Simulation summary

Within SevenNet-l3i5 (machine-learned potential), Mg4SnZnO6 [P2/m] (at 6 GPa) is found to have a volume of 10.5 Å³ per atom. Within PW91, an isolated sheet of TaS2 (on the lattice of TaSe2) is found to have a work function of 6.10 eV. Rb6ClBr5 [C2/m] (+0.5% biaxial strain in the (100) plane) was studied in GGA-PBEsol, where its computed smallest direct gap equals 4.101 eV. Within MACE-MPA-0 (machine-learned potential), Ni7Co2Fe3 [Amm2, no. 38] is found to have a volume of 11.2 Å³ per atom. Cu2FeWSb2 [P4mm, no. 99] (+4.5% uniaxial strain along [110], other dimensions held) was studied in GGA-PBE, where its net moment equals 0.00 μB per atom. Zr2SrBaO6 [P4/mmm, no. 123] was studied in PET-MAD-S 1.6 (machine-learned potential), where its volume equals 14.5 Å³ per atom. FeRuNb2 [P4/mmm, no. 123] was studied in RPBE (remark: doubtful: it includes the strain energy of another functional's geometry), where its energy of formation equals -0.11 eV per atom. In5AlP5As [P3m1] was studied in r2SCAN meta-GGA, where its hole mass (harmonic mean over directions) equals 0.210 m_e. Within GGA-PBEsol, CoNi3 [Cmmm] is found to have a longest distance from Co to its first shell of neighbours of 2.452 Å. ordered Cr2S1.5Se1.5 [R3, no. 146] (+0.8% uniaxial strain along [0001]) was studied in r2SCAN meta-GGA, where its mean transverse strain equals -0.185 %. Within AM05, ZnMnCdTe3 [Imm2, no. 44] is found to have a net moment of 0.83 μB per atom. Within PET-OMat-S (machine-learned potential), Ga2AsBi [P-4m2, no. 115] is found to have a volume of 28.6 Å³ per atom. ordered ZnS0.5Se0.5 [P-4m2, no. 115] (-0.75% biaxial strain in the (110) plane) was studied in GGA-PBE, where its strain normal to the (110) plane equals 0.856 %. LiAgSb2F12 [R-3m, no. 166] (at 5 GPa) was studied in PET-MAD-S 1.6 (machine-learned potential), where its volume equals 15.4 Å³ per atom. NbTiSr2O6 [P4/mmm, no. 123] was studied in DFT-LDA, where its density of states within about 0.2 eV of the Fermi level equals 0.207 states/eV per atom. ZrC [P63/mmc] was studied in optB86b-vdW, where its density of states within about 0.2 eV of the Fermi level equals 0.101 states/eV per atom. SnGe5Si2 [P3m1] (P3m1 order with 10% unlike pairs) was studied in GFN1-xTB (tight binding), where its volume equals 24.6 Å³ per atom. ordered CdSe0.5Te0.5 [R3m, no. 160] (+3% biaxial strain in the (0001) plane, other dimensions held) was studied in PET-OMat-S (machine-learned potential) (remark: without LO-TO splitting), where its top optical phonon equals 153 cm⁻¹. ordered Ge0.25Si0.75O2 [C2, no. 5] (at 16 GPa) was studied in GGA-PBEsol, where its lowest optical phonon at the zone centre (negative if imaginary) equals 85.62 cm⁻¹. TlMg10As [Amm2, no. 38] was studied in GGA-PBEsol, where its density of states within about 0.4 eV of the Fermi level equals 0.397 states/eV per atom. Within GGA-PBE, NdGeSi [Imma, no. 74] (-4.5% biaxial strain in the (001) plane, other dimensions held) is found to have a net moment of 1.15 μB per atom. Within CHGNet 0.3.0 (machine-learned potential), rock-salt YAs [Fm-3m] is found to have a bulk modulus of 66 GPa. Within rVV10, SnNbTe4 [P3m1, no. 156] (-0.75% biaxial strain in the (0001) plane) is found to have a density of states within about 0.2 eV of the Fermi level of 0.884 states/eV per atom, an energy relative to the unstrained cell of 0.739 meV/atom and a mean in-plane stress, positive in tension of -0.525 GPa. Within CHGNet 0.3.0 (machine-learned potential), Rh2MnO4 [Fd-3m, no. 227] (-1.2% biaxial strain in the (001) plane) is found to have an energy relative to the unstrained cell of 0.523 meV/atom and a mean in-plane stress, positive in tension of -0.617 GPa.